Calculated properties

crystal	space group	method	result
CeTl2CsBr6	P21/c	r²SCAN+U	occupation n_5p per Cs atom 6.0; centroid of the occupied Cs 5p PDOS (E_VBM = 0) -7.94 eV; occupation n_6s per Tl atom 2.0; centroid of the occupied Tl 6s PDOS (E_VBM = 0) -4.30 eV; occupation n_6p per Tl atom 0.7; occupation n_5d per Ce atom 1.6
NiCa2O3Br	P4/nmm	r²SCAN+U+rVV10	occupation n_3d per Ni atom 8.1; occupied Ni 3d band centre relative to E_F -3.57 eV; occupation n_2p per O atom 5.2; occupied O 2p band centre relative to E_F -2.52 eV; occupation n_4p per Br atom 5.7; occupied Br 4p band centre relative to E_F -2.23 eV
Pd4NiLa2As3	P-4m2	r2SCAN meta-GGA	occupation n_5d per La atom 2.1; occupied La 5d band centre relative to E_F -2.64 eV; occupation n_4f per La atom 0.2; occupied La 4f band centre relative to E_F -1.97 eV; occupation n_3d per Ni atom 8.8; occupied Ni 3d band centre relative to E_F -1.46 eV
VSn2TlF8	P-1	r²SCAN+U	occupation n_5p per Sn atom 0.9; centroid of the occupied Sn 5p PDOS (E_VBM = 0) -4.28 eV; occupation n_3d per V atom 2.9; centroid of the occupied V 3d PDOS (E_VBM = 0) -2.24 eV; occupation n_2p per F atom 5.6; centroid of the occupied F 2p PDOS (E_VBM = 0) -4.59 eV
BiBa6Sb2As	P21/c	r²SCAN+rVV10	occupation n_5s per Sb atom 1.8; centroid of the occupied Sb 5s PDOS (E_VBM = 0) -7.54 eV; occupation n_5p per Sb atom 4.9; centroid of the occupied Sb 5p PDOS (E_VBM = 0) -0.71 eV; occupation n_4s per As atom 1.8; centroid of the occupied As 4s PDOS (E_VBM = 0) -8.75 eV
C12H24Br2N6S3Zn	R3	r²SCAN+rVV10	occupation n_2p per C atom 2.7; centroid of the occupied C 2p PDOS (E_VBM = 0) -4.59 eV; occupation n_3p per S atom 4.5; centroid of the occupied S 3p PDOS (E_VBM = 0) -1.62 eV; occupation n_4p per Br atom 5.7; centroid of the occupied Br 4p PDOS (E_VBM = 0) -0.89 eV
Pt3IrLa2Sb4	P-4m2	r2SCAN meta-GGA	occupation n_5d per Pt atom 9.1; occupied Pt 5d band centre relative to E_F -3.92 eV; occupation n_5s per Sb atom 1.6; occupied Sb 5s band centre relative to E_F -10.20 eV; occupation n_5p per Sb atom 3.3; occupied Sb 5p band centre relative to E_F -4.23 eV
C16H18Cl2N2Pd	P-1	r²SCAN+rVV10	occupation n_2p per N atom 3.4; centroid of the occupied N 2p PDOS (E_VBM = 0) -5.12 eV; occupation n_1s per H atom 0.7; centroid of the occupied H 1s PDOS (E_VBM = 0) -5.20 eV; occupation n_4d per Pd atom 8.7; centroid of the occupied Pd 4d PDOS (E_VBM = 0) -1.51 eV
Ce3LiNa4S8	R-3m	r2SCAN meta-GGA	occupation n_5d per Ce atom 2.0; occupation n_4f per Ce atom 1.0; occupied Ce 4f band centre relative to E_F -1.25 eV; occupation n_3p per S atom 4.8; occupied S 3p band centre relative to E_F -2.33 eV
RbCeCdTe3	Cmcm	r²SCAN+rVV10	occupation n_4p per Rb atom 6.0; centroid of the occupied Rb 4p PDOS (E_VBM = 0) -11.60 eV; occupation n_5d per Ce atom 1.9; occupation n_4f per Ce atom 1.3; centroid of the occupied Ce 4f PDOS (E_VBM = 0) -0.16 eV; occupation n_4d per Cd atom 10
CsKTeO3	P-3m1	r2SCAN meta-GGA	occupation n_5p per Cs atom 5.9; centroid of the occupied Cs 5p PDOS (E_VBM = 0) -6.74 eV; occupation n_3p per K atom 6.0; centroid of the occupied K 3p PDOS (E_VBM = 0) -11.61 eV; occupation n_5s per Te atom 1.2; centroid of the occupied Te 5s PDOS (E_VBM = 0) -7.92 eV
C14H5AsO5S2W	P-1	r²SCAN+rVV10	occupation n_3p per S atom 3.7; centroid of the occupied S 3p PDOS (E_VBM = 0) -4.14 eV
SnVNbTi	F-43m	r2SCAN meta-GGA	occupation n_5s per Sn atom 1.3; occupied Sn 5s band centre relative to E_F -8.73 eV; occupation n_5p per Sn atom 3.1; occupied Sn 5p band centre relative to E_F -3.61 eV
K2Si4O9	P-1	r2SCAN meta-GGA	occupation n_3p per K atom 6.0; centroid of the occupied K 3p PDOS (E_VBM = 0) -11.00 eV; occupation n_3p per Si atom 0.9; centroid of the occupied Si 3p PDOS (E_VBM = 0) -5.10 eV; occupation n_2p per O atom 5.2; centroid of the occupied O 2p PDOS (E_VBM = 0) -3.07 eV
Ca5Si2Te2	Cmce	r²SCAN+rVV10	occupation n_3p per Si atom 4.1; centroid of the occupied Si 3p PDOS (E_VBM = 0) -1.22 eV; occupation n_5s per Te atom 1.8; centroid of the occupied Te 5s PDOS (E_VBM = 0) -11.28 eV; occupation n_5p per Te atom 5.3; centroid of the occupied Te 5p PDOS (E_VBM = 0) -2.90 eV
HfMnF6	C2/m	r²SCAN+U+rVV10	occupation n_3d per Mn atom 5.1; centroid of the occupied Mn 3d PDOS (E_VBM = 0) -1.70 eV; occupation n_5d per Hf atom 1.4; centroid of the occupied Hf 5d PDOS (E_VBM = 0) -5.27 eV; occupation n_2p per F atom 5.6; centroid of the occupied F 2p PDOS (E_VBM = 0) -4.24 eV